crystal & symmetry & system & theory & remark & result \\
\hline
L12 CuAu$_3$ & - & - & DFT-LDA & doubtful & mean density of states in a window of roughly ±0.2 eV centred on E$_F$ 0.232 states/eV per atom; average electron speed at the Fermi level 9.016 10⁵ m/s \\
AlSb & F-43m & -2.4% uniaxial strain along [110] & r2SCAN meta-GGA & - & elastic strain energy 4.724 meV per atom; σ (uniaxial, tension positive) -2.162 GPa \\